ordered Cd0.25Hg0.75Se in Pmn21, I on the Se site (I_Se) (site 1 of 3), site fraction 1/16 / r2SCAN / lattice parameter along the a axis 8.819 angstrom / b 7.674 angstrom / unit-cell edge length c 7.144 angstrom / average of the 4 shortest interatomic distances from the doping site 3.123 angstrom / atomic volume change ΔΩ/Ω_0 2.688 %
antifluorite Mg2Ge / r2SCAN / lattice parameter along the a axis 6.367 angstrom; vs experimental value: a = 6.392 Å (fluorite type (C1))